DFT results

NbO10TaV2 in P1 / PBE (remark: doubtful: it includes the strain energy of another functional's geometry) / energy of mixing from NbVO5 and TaVO5 in the Cm structure 2.173 meV/atom